Al_5 cluster on the bare TiSi2(001) surface of the C54 phase, not reacted with the substrate; r²SCAN+rVV10 (remark: this method missed its lab check; the thin slab distorts; the surface is metastable, as it has a lower form); energy of the heaped or upright form relative to the flat-lying form: 1.37 eV
amorphous indium gallium oxide with an atomic In:Ga ratio of 2:1, In atom (bonded to 7 O; 3.92 Å from the defect) at interstitial H (charge -1; as H on metal; nearest metals In at 1.8 Å, In at 1.9 Å, In at 2.9 Å, In at 3.0 Å and Ga at 3.7 Å); LAK on r²SCAN geometries (remark: such values missed their lab check, which had only other elements; a learned potential made the glass; usually not the lowest form at this charge); ¹¹⁵In NMR quadrupolar coupling parameter C_Q: -265 MHz
Rh(111) with no preadsorbed species, band of the symmetric Ti-Cl stretch of Cl bonded to Rh and Ti (mixed with the Rh-Cl stretch of Cl bonded to Rh and Ti; one mode per cell) at the reacting site after the step TiCl4 → TiCl3* + Cl*, A_cell = 1.0 nm²; rev-vdW-DF2 (remark: such values missed their lab check in r2SCAN+rVV10; the product may have lower forms); harmonic frequency: 313 1/cm
the gas-phase dissociative ionization e⁻ + Ti(OMe)4(OMe2) → Ti(OMe)3(OMe2) + OCH3⁺ (rearranged) + 2 e⁻; B2GP-PLYP-D3(BJ)//ωB97X-D3(BJ) (remark: not checked against measurements); thermochemical threshold at 0 K: 11.26 eV
ZrC (Fm-3m), zinc diffusing by the vacancy mechanism, C-site species + V_C pair, chemical-potential range cut off by elemental precipitation or spontaneous vacancies, stability against other compounds not imposed; r²SCAN (remark: this method missed its lab check; diffusion in real samples may be far faster); Zr-rich activation energy for diffusion via equilibrium vacancies: 3.15 eV; C-rich activation energy for diffusion via equilibrium vacancies: 4.30 eV
α-cristobalite SiO2(101) with 4.9 single silanols per nm², band of the O-H stretch of weakly hydrogen-bonded OH bonded to Si (the higher in wavenumber of 2 such; 2 modes per cell) at the reacting site before the step O-HfCl3* + O → O-HfOCl2* + Cl (earlier: HfCl4 binds at O-H and loses Cl as HCl), 1.6 nm² cell; r²SCAN+rVV10; average length of the stretching bonds: 0.963 Å; bond-projected interatomic force constant in Cartesian coordinates: 49.1 eV/Å²; d(H···Cl/O): 2.54 Å
wurtzite GaN (P63mc), Mn on Ga's site next to interstitial F, charge +1, spin 1, about Cs symmetry, nucleus: N with 1 Mn at 1.90 Å and 3 Ga at 1.97 to 2.10 Å, 1.9 Å from the atom with the most spin, mean of 2 alike; r²SCAN on HSE06 geometries (remark: may be spin-contaminated; in a test radical the isotropic part was over 25% off the all-electron value); isotropic part of the nitrogen-14 hyperfine tensor: -2.47 MHz; dipolar hyperfine coupling T of ¹⁴N (A∥ = A_iso + 2T): -2.86 MHz
interstitial O near the interface of amorphous HfO2 on amorphous Al2O3, 1.5 Å into the amorphous Al2O3 from interface 1, bonded to 2 O at charge +2, bonded to 2 Al + 1 Hf at charge -2; HSE (remark: one site in one model; this method missed its lab check); U_eff (q = +1): -0.03 eV